Simulation summary

formula, system, theory, remark, "pre-modification mean ICOHP of the back bonds to In that survive, at surface P that becomes bonded to 1 added H [eV]", final-state average ICOHP of the unbroken back bonds to In of surface P atoms having 1 added H neighbours [eV]
H/InP(110) with 2.7 H atoms nm⁻² adsorbed on the originally clean surface, surface unit cell of 1.47 nm², r²SCAN+rVV10, from a provisional projection, -4.80, -4.27